Calculated properties

We ran PBEsol on Ir5Co [P2/m] and found that its volume per atom is 13 Å³ per atom.

We ran r²SCAN on the (11-20) Y3AsS2 surface [P-3m1] (3.9 Å thick film) and found that its WF is 2.7 eV.

We ran HISS on Zr3Fe2Ir [P4/mmm] and found that its D(E) averaged from about 0.2 eV below to about 0.2 eV above EF is 0.410 states/eV per atom, its spin polarisation near the Fermi level is -23.77 % and its maximum atom-resolved spin moment is 2.737 Bohr magnetons.

When Ca2Ag3AuSi2S8 [P2] is calculated with PBEsol, the lowest photon energy hν with α ≥ 10 μm⁻¹ is 2.394 eV, the R at 589 nm is 28.01 %, the refractive index at 589 nm is 3.238, the Im(ñ) at 589 nm is 0.176, the refractive index at 193 nm is 2.072 and the Im(ñ) at 193 nm is 1.815.

When a (0001) slab of TiCo3 (approximately 8 Å thick, with Pt on the outermost Ti sites) is calculated with WC, the total magnetic moment per atom is 0.9 μB per atom.

When chlorine-site tellurium (TeCl) (site 2 of 2) in Fr2TaOCl5 [I4mm] (substitution level 1/20) is calculated with HISS, the theoretical max. energy gap near EF is 2.111 eV, the theoretical energy gap between occupied and unoccupied states is 2.111 eV, the total magnetic moment per cell is 1 Bohr magnetons and the maximum atom-resolved spin moment is 0.543 Bohr magnetons.

When the (010) MnZnF4 surface [P21/c] (9.6 Å thick film) is calculated with HSE06 (remark: not the ground state), the ionization energy is 7.8 eV.

We ran HSE06 on the (100) trirutile LiNbWO6 surface (4.7 Å thick film) and found that its theoretical minimum vertical band gap is 5.180 eV.